At the DD-RSH-CAM level, a cerium-on-scandium substitution in ScAl7N8 (Cm, #8) (chemically ordered alloy) shows a d_min(Ce–N), q = +1 of 2.13 Å, a Ce dopant offset from the lattice site at q = +1 of 0.02 Å, a d_min(Ce–N), q = 0 of 2.23 Å and a Ce dopant offset from the lattice site at q = 0 of 0.05 Å.
At the rev-vdW-DF2 level, the reaction Ru(chd)(CO)3* → Ru(cyclo[CH2CHCHCHCHCH])(CO)3* + H* on Al/Ru-terminated RuAl(110) (chd: 1,3-cyclohexadiene) (remark: the barrier may be far too high, as the path may not begin at the reactant's lowest pose) shows a d(C–H) at the transition state for the bond being cleaved of 1.66 Å, an imaginary frequency of the transition state (magnitude, rigid slab) of 553 cm⁻¹, a transition-state net Bader charge of the adsorbate of -1.53 e and a ΔE_ZPE‡ for the forward reaction of -0.25 eV.
At the r2SCAN level, a fluorine interstitial adjacent to a magnesium-on-silicon substitution in 4H-silicon carbide (4H polytype, charge 0, Cs symmetry, local vibrational mode: the 2nd highest of 6, mainly a stretch of C-F) (remark: may lie within the host's longitudinal optical band) shows a harmonic isotopic frequency shift on replacing ²⁴Mg with ²⁶Mg at the defect's Mg site of -0.9 cm⁻¹.
At the r2SCAN level, vacancy-mediated potassium diffusion in nickel monoaluminide (Pm-3m, #221) (at an Al lattice site with a paired Al vacancy, rich limits bounded by the pure elements or by spontaneously forming vacancies, no competing compounds included) (remark: this method missed its lab check; diffusion in real samples may be far faster) shows an activation energy of diffusion with equilibrium vacancies, Ni-rich of 2.56 eV and an activation energy of diffusion with equilibrium vacancies, Al-rich of 3.62 eV.